First-principles data

With PBEsol on r2SCAN geometries, we obtain for a Ti vacancy (4.2 Å into the electrode from the electrode's outer plane; nearest its centre are N at 2.2 Å, N at 2.2 Å and N at 2.2 Å) in a stack of monoclinic HfO2(010) between TiN(001) electrodes with 3.7 more O per nm² (remark: atoms' shifts narrowly missed their lab check; one small model of the interface) a mean initial-state N 1s core-level shift (CLS) in binding energy due to the defect for 5 atoms at 2.2 Å from its centre (lower in value of 2 inequivalent sets there) of -0.51 eV, an initial-state contribution to the defect-induced N 1s binding-energy shift ΔE_B of an individual atom 2.2 Å from the defect center (algebraically higher of 2 distinct shifts at that distance) of -0.40 eV, a mean defect-induced chemical shift of the titanium 2p binding energy (initial state, 2 atoms at 2.8 Å from the defect centre) of 0.08 eV, a mean initial-state Ti 2p core-level shift (CLS) in binding energy due to the defect for 4 atoms at 2.9 Å from its centre (lower in value of 2 inequivalent sets there) of -0.02 eV, a defect-induced Ti 2p XPS binding energy shift in the initial-state approximation, averaged over the 4 atoms forming the higher-valued of 2 sets located 2.9 Å from the center of the defect of 0.03 eV and a defect-induced Ti 2p core-level binding-energy shift without final-state effects, for an individual atom 3.0 Å from the defect centre of 0.04 eV.